Calculated properties

[HSE06 (partly with r2SCAN force constants) + T-matrix and Boltzmann transport] 3C-SiC (F-43m), Sb on Si's site, charge +1, no free-carrier scattering, 1e20 defects/cm³ (remark: the same calculation in r2SCAN missed its lab check on dopants that give free carriers; the defect's scattering is probably a little low; may not be converged in the phonon mesh; from a small supercell, whose images affect the defect strongly): 300 K lattice thermal conductivity with phonon MFPs boundary-limited to 20 nm = 31.5 W/mK, 300 K lattice thermal conductivity with phonon MFPs boundary-limited to 100 nm = 69.6 W/mK, 300 K lattice thermal conductivity with phonon MFPs boundary-limited to 1000 nm = 111 W/mK